{"formula": "N at the Σ3 (112)[1-10] symmetric tilt grain boundary in fcc Ir", "case": "interstitial, 5.52 solute atoms per nm²", "xc": "LAK + Landauer transport", "remark": "the same calculation in r2SCAN missed its lab check on pure metals' clean boundaries; the solute changed the boundary's structure; may not be converged", "increase in resistance-area product over the clean boundary [fΩ m²]": 0.113, "Sharvin-corrected specific resistance [fΩ m²]": 0.716, "mean electron reflectivity [%]": 58.5, "Landauer conductance divided by cross-sectional area [×10¹⁵ S/m²]": 0.8168}
{"formula": "N at the Σ7 (111) twist grain boundary of fcc Cu", "case": "interstitial solute, areal density 0.86 nm⁻²", "xc": "LAK + Landauer transport", "remark": "the same calculation in r2SCAN missed its lab check on pure metals' clean boundaries; the solute changed the boundary's structure; may not be converged", "increase in resistance-area product over the clean boundary [fΩ m²]": 0.097, "Sharvin-corrected specific resistance [fΩ m²]": 0.202, "mean electron reflectivity [%]": 18.4, "Landauer conductance divided by cross-sectional area [×10¹⁵ S/m²]": 0.9106}